First-principles data

compound	space group	system	method	formation energy of a 5 nm nanoparticle (slabs relaxed with an MLIP only) [eV per atom]
trigonal Li₂HfF₆ (lithium hafnium fluoride)	P-31m	-	r²SCAN, with faces that PET-OMat relaxed and DFT didn't	-3.711
double perovskite Ba₂ScTaO₆	-	-	r²SCAN, with faces that PET-OMat relaxed and DFT didn't	-3.384
ThS	Fm-3m	-	r²SCAN, with faces that PET-OMat relaxed and DFT didn't	-1.880
orthorhombic MgRhP (magnesium rhodium phosphide)	Pnma	face: (1 1 2)	r²SCAN, with faces that PET-OMat relaxed and DFT didn't	-0.700
rhombohedral SnF₃ (tin fluoride)	R-3	-	r²SCAN, with faces that PET-OMat relaxed and DFT didn't	-2.552
trigonal Li₂RhIr intermetallic	P-3m1	face: (0 0 1)	r²SCAN, with faces that PET-OMat relaxed and DFT didn't	-0.056